Simulation summary

r2SCAN+rVV10 gives BiZnSr2As (space group Cmc21, orthorhombic) a volume of 30.5 Å³ per atom. DFT-r2SCAN gives SnSc3 (space group Pm-3m, cubic) a site moments (Sc) of 0.65 μB and a site moments (Sn) of -0.07 μB. DFT-r2SCAN predicts that PuCuPbS3 (space group P21/m, monoclinic) has a mean Bader basin volume (Pb) of 24.8 Å³, a mean Bader basin volume (Cu) of 13.0 Å³, a mean Bader basin volume (Pu) of 19.9 Å³ and a mean Bader basin volume (S) of 26.3 Å³. DFT-r2SCAN predicts that Ni11Zr9 (space group I4/m, tetragonal) has a nearest neighbours (Zr–Ni) of 2.61 Å. r2SCAN+U predicts that MnCs3F7 (space group P4/mbm, tetragonal) has a Curie temperature of 1.1 K, a mean field temperature of 1.7 K, a Curie Weiss temperature of 1.7 K, a magnon bandwidth of 0.63 meV, a spin wave stiffness of 1.4 meV Å² and an exchange stiffness of 0.01 pJ/m. DFT-r2SCAN predicts that AuSrBaGe2Si (space group Fmmm, orthorhombic) has a states at the Fermi level of 0.16 per eV per atom. r2SCAN+rVV10 predicts that Pb3Rb2Br8 (space group C2/m, monoclinic) has a field gradient Vzz (Rb) of -2.01 ×10²¹ V/m², a field gradient's asymmetry (Rb) of 0.15, a quadrupole coupling size (Rb) of 6.49 MHz and a highest NQR line (Rb) of 3.26 MHz. DFT-r2SCAN predicts that ZnTlAsO4 (space group P21, monoclinic) has a hole mass (along b) of 1.7 m_e, a hole mass (at 8° from c) of 12 m_e and a hole mass (at 8° from the normal to the bc plane) of 29 m_e.